Calculated properties

Task: estimate the r2SCAN meta-GGA result for Na₄Li₂Co₃O₆ (space group C2/c).
Answer: calculated gap between occupied and unoccupied bands at the sampled k-points (may overestimate the band gap, reported as 0 below 0.1 eV) 0.68 eV

Task: estimate the PBE+U result for Mn₄V₂O₉ (space group P-3c1).
Answer: calculated gap between occupied and unoccupied bands at the sampled k-points (may overestimate the band gap, reported as 0 below 0.1 eV) 1.08 eV

Task: estimate the PBE+U result for Cs2KCo3F9 (space group P63/mmc).
Answer: calculated gap between occupied and unoccupied bands at the sampled k-points (may overestimate the band gap, reported as 0 below 0.1 eV) 3.03 eV

Q: What does GGA-PBE give for Ca₂Ni₁₂As₄P₃ (space group P-6)?
A: The calculated gap between occupied and unoccupied bands at the sampled k-points (may overestimate the band gap, reported as 0 below 0.1 eV) is 0.00 eV.

Task: estimate the PBE+U result for K₂EuNb₂O₇ (space group I4/mmm).
Answer: calculated gap between occupied and unoccupied bands at the sampled k-points (may overestimate the band gap, reported as 0 below 0.1 eV) 0.00 eV

Task: estimate the r2SCAN meta-GGA result for CaFe₂Si₄O₁₂ (space group C2).
Answer: calculated gap between occupied and unoccupied bands at the sampled k-points (may overestimate the band gap, reported as 0 below 0.1 eV) 1.96 eV

Task: estimate the PBE+U result for BiMn₆CoO₁₂ (space group P1).
Answer: calculated gap between occupied and unoccupied bands at the sampled k-points (may overestimate the band gap, reported as 0 below 0.1 eV) 0.00 eV

Task: estimate the r2SCAN meta-GGA result for Na₄AuFeO₅ (space group Cmcm).
Answer: calculated gap between occupied and unoccupied bands at the sampled k-points (may overestimate the band gap, reported as 0 below 0.1 eV) 1.92 eV

Q: What does GGA-PBE give for τ-boride Ni₂₁B₆Sn₂?
A: The calculated gap between occupied and unoccupied bands at the sampled k-points (may overestimate the band gap, reported as 0 below 0.1 eV) is 0.00 eV.

Task: estimate the GGA-PBE result for Pd2NiSn2 (space group I41/amd).
Answer: calculated gap between occupied and unoccupied bands at the sampled k-points (may overestimate the band gap, reported as 0 below 0.1 eV) 0.00 eV

Q: What does r2SCAN meta-GGA give for CsAgMnF₆ (space group Imma)?
A: The calculated gap between occupied and unoccupied bands at the sampled k-points (may overestimate the band gap, reported as 0 below 0.1 eV) is 0.00 eV.

Task: estimate the PBE+U result for La₂Mn₂SiO₇ (space group P2₁2₁2).
Answer: calculated gap between occupied and unoccupied bands at the sampled k-points (may overestimate the band gap, reported as 0 below 0.1 eV) 2.91 eV